First-principles data

Compound  Symmetry  Functional  Result
KCu₂VS₄  Ama2, #40  r2SCAN  Pugh's ductility index (B/G) 2.16; compressional wave velocity 3.62 km/s; sound velocity vT (shear mode) 1.94 km/s; Debye sound velocity vD 2.16 km/s; Debye temperature TD 229 K; amorphous limit of the lattice thermal conductivity 0.53 W m⁻¹ K⁻¹
C12H10Cl2N2S2  Cc  r2SCAN+rVV10  VB1–VB2 splitting 0.00 eV